Calculated properties

## W-O bond breaking by acid hydrolysis (H3O⁺, aqueous) in the WO2(OH)-OWO2OH cluster model of WO3, 3 further explicit waters, etchant at 1 mol/L, hydrolysis
PBE0-D3(BJ)/SMD//B3LYP-D4 results
remark: this method missed its lab check; the metal has fewer neighbors than in many solids, so may react far more easily than its film; the metal may hold too few waters; ωB97M-V's barriers on metals are below measured ones; forms with a further bridge, which can be much lower, were left out
Gibbs energy barrier at 25 °C (largest rise from the reactants or any minimum reached first): 37.1 kJ/mol
log10 of the Eyring rate per bond in s⁻¹ (25 °C, 1 mol/L of etchant): 6.3

## (101)-oriented alpha-cristobalite SiO2 with 4.9 Q3 Si-OH surface sites per nm², band of the symmetric N-C stretch of CH3 bonded to N (mixed with the torsion of OH bonded to Si; Si-O stretch of OH bonded to Si; the lower in wavenumber of 2 such; one mode per cell) at the reacting site after the step O-H* + SiMe2(NMe2)2 → O-SiMe(NMe2)2* + CH4, 1.6 nm² cell
PBEsol results
remark: such values missed their lab check in r2SCAN+rVV10; the product may have lower forms
harmonic wavenumber: 945 cm-1

## clean monoclinic HfO2(001) surface, C atom (bonded to 2 H and C, and to Hf of the surface) of intact adsorbed C2H4, coverage 0.95 per nm²
r2SCAN on r2SCAN+rVV10 geometries results
remark: the surface is metastable, as it has a lower form; a bond of the surface opens
Bader charge of C (ground state): -0.50 e
Bader charge of C (with the core hole, counting its charge): -1.23 e
adsorbate's gain of Bader electrons with the core hole (which overstates the charge transfer): 0.34

## otherwise H-terminated Si(110), band of the Si-H stretch of SiH bonded to Si (one mode per cell) at the reacting site after the step SiH2Cl* → SiH* + HCl(g) (at two bonded surface atoms (Si-SiH2Cl and Si-H)), 1.3 nm² cell
r2SCAN+rVV10 results
remark: not checked against measurements; the product may have lower forms
infrared intensity (per cell, field normal to the surface): 8.4 km/mol